Calculated properties

Q: What does DFT (r2SCAN) give for the neutral As vacancy (V_{As}) (site 1 of 3) in ordered InP0.25As0.75 (Pmn21, No. 31) (32-atom cell)?
A: The theoretical electronic gap between occupied and empty levels is 0.000 eV.

Q: What does DFT (r2SCAN) give for a neutral Se antisite on the S site (Se_{S}) (site 1 of 6) in Cd4Hg3S6Se (R3m, No. 160) (42-atom cell)?
A: The theoretical electronic gap between occupied and empty levels is 0.155 eV.

Q: What does DFT-PBEsol give for N substituting for O (N_{O}) (3-fold site) in NaLa2C3O9F (P-6m2, No. 187) (1 in 27)?
A: The theoretical electronic gap between occupied and empty levels is 1.057 eV.

Task: estimate the hybrid DFT (HSE06) result for stannite Cu2CdSnS4 (I-42m).
Answer: theoretical electronic gap between occupied and empty levels 1.155 eV

Task: estimate the hybrid DFT (HSE06) result for vanadium substituting for Cd in cadmium diarsenide (CdAs2) (I4122, No. 98) (1 in 16).
Answer: theoretical electronic gap between occupied and empty levels 0.906 eV, total spin magnetic moment of the cell 3 Bohr magnetons and largest local magnetic moment (spin contribution) 2.659 Bohr magnetons

Task: estimate the DSH result for Rh substituting for Si (Rh_{Si}) in orthorhombic beryllium silicon nitride (1 in 8).
Answer: theoretical electronic gap between occupied and empty levels 2.971 eV, total spin magnetic moment of the cell 1 Bohr magnetons and largest local magnetic moment (spin contribution) 0.500 Bohr magnetons

Q: What does DD-r2SCANH give for β-NiB4O7?
A: The theoretical electronic gap between occupied and empty levels is 6.636 eV and the largest local magnetic moment (spin contribution) is 1.779 Bohr magnetons.

Q: What does DFT (r2SCAN) give for Mo substituting for Ta (Mo_{Ta}) in barium lutetium tantalate (Ba2LuTaO6) (Fm-3m, No. 225) (1 in 4) (remark: doubtful: the run may have ended in a false, metastable or unconverged electronic or spin state)?
A: The theoretical electronic gap between occupied and empty levels is 0.000 eV.

Task: estimate the r2SCAN+D3(BJ) result for a neutral As vacancy (site 1 of 7) in In4Ga2AlAs7 (Cm) (42-atom cell) (remark: doubtful: the moment doesn't fit the electron count, so bands are partly filled on this k-mesh).
Answer: theoretical electronic gap between occupied and empty levels 0.000 eV

Task: estimate the DFT-PBEsol result for a neutral Sn antisite on the Zr site (Sn_{Zr}) in ZrRu2Sn intermetallic (P4/mmm, No. 123) (32-atom cell).
Answer: theoretical electronic gap between occupied and empty levels 0.000 eV

Task: estimate the DFT (r2SCAN) result for Al substituting for Ge (Al_{Ge}) (next to 3 Si and 1 Sn) in ordered Sn0.25Ge0.375Si0.375 (P3m1, No. 156) (under -1.5% of biaxial strain in the (0001) plane (on the ordered crystal's own axes), 8.33% Al).
Answer: theoretical electronic gap between occupied and empty levels 0.000 eV

Q: What does hybrid DFT (HSE06) give for S substituting for N (S_{N}) in In2Ga2NSb3 (C2, No. 5) (1 in 4)?
A: The theoretical electronic gap between occupied and empty levels is 0.000 eV.